First-principles data

We ran ωB97M-V//ωB97X-D3(BJ) on gaseous CH3C(O)CHC(CH3)NCH2 (remark: not checked against measurements) and found that its adiabatic ionization energy is 8.04 eV. When the reaction Ru(EtCp)2 → C14H17Ru* + H* (by C-H scission, on the surface's metal atoms; Ru(EtCp)2 = bis(ethylcyclopentadienyl)ruthenium) at a full inhibitor layer of trimethoxy(phenyl)silane (bound by SiPh(OMe)3 → SiC8H11O2* + CH3O*; 1.1 per nm²), less one molecule per cell, on clean TiN(100) surface (1.78 nm² supercell) is calculated with optB88-vdW//r2SCAN+rVV10 (remark: not checked against measurements; other bonds change too), the reaction energy (from the separated reactants to the adsorbed products) is -0.39 eV. We ran harmonic transition-state theory on optB88-vdW//rev-vdW-DF2 on the H-transfer step from adsorbed CH₂N to the Mo(110) surface, CH₂N* → HCN* + H* (remark: the same calculation in rev-vdW-DF2 missed its lab check on barriers) and found that its log10 of the forward rate constant in s⁻¹ (200 °C) is 9.3, its log10 of the forward rate constant in s⁻¹ (300 °C) is 10.0, its log10 of the forward rate constant in s⁻¹ (400 °C) is 10.5 and its log10 of the backward rate constant in s⁻¹ (300 °C, per site at unit coverages) is 3.5. When one potassium atom on free-standing graphene with a six-atom hole (one ring) whose 6 rim atoms each carry one hydrogen atom is calculated with rev-vdW-DF2 on r2SCAN+rVV10 geometries (remark: not checked against measurements), the barrier to pass through the sheet from where it lands is 1.75 eV. We ran r2SCAN ΔSCF on HSE06 geometries on an O atom (bonded to 2 Si at 1.62 Å with an angle of 124°; 3.3 Å from the defect's centre; 5.0 Å into the amorphous SiO2 from the interface) at an O vacancy (charge 0; 5.2 Å into the amorphous SiO2 from the interface) in a stack of (001)Si/SiO₂ structure (model no. 2) (remark: atoms' shifts narrowly missed their lab check; one small model of the interface) and found that its core-level O 1s binding-energy shift (relative to the mean line inside the amorphous SiO2 without the defect) is 0.01 eV. We ran PBEsol + Landauer transport on Al at the Σ7 (111) twist grain boundary in fcc Cu (on Cu sites, solute coverage 0.86 atoms/nm²) (remark: the same calculation in r2SCAN missed its lab check on pure metals' clean boundaries; the solute changed the boundary's structure; may not be converged) and found that its specific resistance added to the clean boundary's is -0.007 fΩ m², its specific resistance is 0.0984 fΩ m², its mean electron reflection probability is 9.89 % and its Landauer conductance per area is 1.005 ×10¹⁵ S/m². When Hᵢ in ordered Hf₀.₅Zr₀.₅O₂ [Pc] (chemically ordered alloy, most stable configuration at every charge state) is calculated with DD-r2SCAN (remark: not checked against measurements), the relaxation volume (charge +1, Fermi level at the valence band top) is 1.6 Å³, the relaxation volume (charge +1, Fermi level at the conduction band bottom) is 3.8 Å³, the slope of the formation energy with tensile biaxial strain in the (001) plane (charge +1, Fermi level at the valence band top) is -27 meV/% and the slope of the formation energy with tensile strain under uniaxial stress along [100] (charge +1, Fermi level at the valence band top) is -34 meV/%. When GaAs [F-43m] is calculated with r2SCAN meta-GGA, the Bader charge of Ga (on the site beside 4 As) is 0.75 e and the Bader charge of As (on the site beside 4 Ga) is -0.75 e.